Computed values

## Ga5AlN2As4 [P3m1]
LAK results
remark: doubtful: it includes the strain energy of another functional's geometry
E_form: -0.2 eV/atom

## LaGe2 [R-3m]
DFT-PBEsol results
E_form: -0.6 eV/atom

## NaGeP [R3m]
DFT-PBEsol results
E_form: -0.3 eV/atom

## CrRu2Sn [R-3m]
DFT-PBEsol results
E_form: 0.0 eV/atom